DFT results

Bi5AsSb2Se4Te8 (Pm, monoclinic) | LAK (remark: doubtful: it includes the strain energy of another functional's geometry) | energy relative to the composition-weighted average of Bi3SbSe2Te4 and As3SbSe2Te4 in their R3m forms 5.967 meV per atom